Simulation summary

Task: estimate the DFT-r2SCAN result for ZnMgO₂ (#123) (temperature: 300, carriers: holes, doping: 19).
Answer: valence-band deformation potential 1.7 eV, ion-clamped dielectric constant passed to AMSET 3.9, AMSET input static dielectric constant ε0 15.5, ħω_po 73 meV and longitudinal elastic constant supplied to AMSET 317 GPa

Q: What does strained cells' levels (r²SCAN, without spin-orbit coupling) give for MgHgO2 (R-3m) (temperature: 300, bands: hse06, carriers: holes, doping: 19)?
A: The valence-band deformation potential is 1.1 eV.

Task: estimate the strained cells' levels (r²SCAN, without spin-orbit coupling) result for CuCsO₂ (#63).
Answer: valence-band deformation potential 1.2 eV

Task: estimate the strained cells' levels (r²SCAN, without spin-orbit coupling) result for LiKS (#129).
Answer: valence-band deformation potential 1.6 eV

Task: estimate the strained cells' levels (r²SCAN, without spin-orbit coupling) result for NbTlCl₆ (#148) (temperature: 300, bands: hse06, carriers: holes, doping: 19).
Answer: valence-band deformation potential 0.8 eV

Task: estimate the strained cells' levels (r²SCAN, without spin-orbit coupling) result for Zn₅TeSe₄ (#119) (temperature: 300, bands: hse06, carriers: holes, doping: 19).
Answer: valence-band deformation potential 2.9 eV

Q: What does strained cells' levels (r²SCAN, without spin-orbit coupling) give for AlZn₂CuS₄ (#121) (temperature: 300, bands: hse06, carriers: holes, doping: 19)?
A: The valence-band deformation potential is 0.7 eV.

Task: estimate the strained cells' levels (r²SCAN, without spin-orbit coupling) result for MoSe₂ (molybdenum diselenide) (#194).
Answer: valence-band deformation potential 4.1 eV